cubic diamond (carbon), Ni interstitial (Ni_i), neutral, 1e20 defects/cm³ | HSE06 (partly with r2SCAN force constants) + T-matrix and Boltzmann transport (remark: the same calculation in r2SCAN missed its lab check; from a small supercell, whose images affect the defect strongly; rough, as an atom is too loosely held to be harmonic) | drop in κ_lat at T = 300 K: 84 % | defect-induced thermal resistivity at 300 K: 2.0 m K/kW
wurtzite GaN doped with 33.3% Y on the cation sites, (0001) film at -1% biaxial strain, one quasi-random Ga32Y16N48 cell | DFT-PBEsol (remark: not checked against measurements) | open-circuit longitudinal sound velocity along the c axis: 6.41 km s⁻¹
a-Si3N4 with an areal density of 4.3 per nm² for NH2 and 4.3 per nm² for NH, (1,3-cyclohexadiene)(p-cymene)ruthenium adsorbed on a full inhibitor layer of acetic acid (bound by AcOH + NH2* → C2H3O2* + NH3; 4.3 per nm²), 1.16 nm² cell | rev-vdW-DF2//r2SCAN+rVV10 (remark: not checked against measurements; one patch of a glass that a learned potential made; the slab has a lower form) | energy of molecular adsorption, with negative values meaning bound: -0.85 eV
gaseous tris(diethylamido)gallium (Ga(NEt2)3), C atom (bonded to 2 H, N and C; one of 6 alike), isolated molecule | PBEsol ΔSCF on r2SCAN+rVV10 geometries (remark: its lab check passed, but lacked some of these elements) | C 1s binding energy (referenced to the vacuum level, calibrated to one measured line): 290.90 eV | ΔBE(C 1s) vs. gas-phase CH4 (reference C bonded to 4 H): 0.06 eV
Si-terminated MnP-type RhSi(011) with As substituted for one Rh atom 0.5 Å below the surface, axes b < a < c, As relaxes off the site | rev-vdW-DF2 (remark: this method missed its lab check on pure metals; metastable, as the impurity lies lower away from the site; reference state: a whole plane shifted sideways, so it may depend on the slab's size) | segregation energy E_seg with respect to the same type of site at a depth of 3.3 Å (negative if this site is favoured): -1.39 eV
the reaction BH3* → BH2* + H* on Mo(110) precovered with 8.0 O per nm², 1.12 nm² cell | harmonic transition-state theory on optB88-vdW//rev-vdW-DF2 (remark: the same calculation in rev-vdW-DF2 missed its lab check on clean surfaces' barriers; any barrier to entering the layer is left out) | log10 of the reactive sticking coefficient at 300 °C, neglecting site blocking by the layer: 0.0
Al(111) slab, initially bare, with F surface coverage of 10.9 atoms per square nanometre, reaction 1/2 F2(g) → F(surface), 0.83 nm² cell | RPBE//r2SCAN+rVV10 (remark: r2SCAN+rVV10 missed its lab check; a rebuilt layer, which a real surface needn't reach) | average reaction energy from zero to this coverage: -4.09 eV | mean reaction energy between 7.3 nm⁻² and this coverage: -4.09 eV
amorphous Si2N2O surface terminated with 1.7 NH2, 3.4 OH and 3.4 NH groups per nm², reaction O-H* + PH3 → O-PH2* + H2, 1.18 nm² cell | optB88-vdW//r2SCAN+rVV10 (remark: r2SCAN+rVV10 missed its lab check on barriers; its edge-sharing tetrahedra may be unusually reactive; one patch of a glass that a learned potential made; the slab has a lower form) | surface reaction barrier starting from the adsorbed state: 2.58 eV | energy of the transition state with respect to the separated reactants: 2.19 eV